First-principles data

| formula | symmetry | case | method | result |
|---|---|---|---|---|
| orthorhombic TiVGe4 | F222 | +0.8% isotropic strain within the (001) plane | r²SCAN | length of lattice vector a 4.964 Å; cell length b 8.572 Å; unit cell dimension c 8.630 Å; density ρ 7.042 g/cm^3; nearest-neighbor distance averaged over all atoms 2.589 Å; shortest Ti–neighbor distance in the first coordination shell 2.588 Å |
| rhombohedral In3Te4 | R-3m | -0.8% uniaxial deformation along [1-100] | rVV10 | volume per atom 32.3 A^3/atom |
| orthorhombic Ti2VSi3 | Amm2 | +1% biaxial strain parallel to (010), zero out-of-plane strain | LDA | near-Fermi-level density of states (DOS, window half-width ≈ 0.2 eV) 0.642 states/eV per atom; E(ε) − E(0) 2.857 meV per atom; avg. in-plane stress (+ = tension) 3.390 GPa |
| trigonal Au2SnBi | P3m1 | - | r²SCAN | volume per atom 24.5 A^3/atom |